Calculations on BiLiO₆Sc₂ (space group R3) (R3-ordered, unlike-pair fraction 75%) with r2SCAN+D3(BJ) yield a total energy minus that of the R3 configuration in which 100% of pairs are unlike of -19.55 meV atom⁻¹.